antifluorite magnesium germanide in Fm3̄m, no. 225 by r2SCAN (remark: of the electrons alone, at long wavelengths) => real part of the refractive index 3.61, birefringence magnitude 0.000; vs experiment: refractive index 3.9 (at 550 nm, approximate value)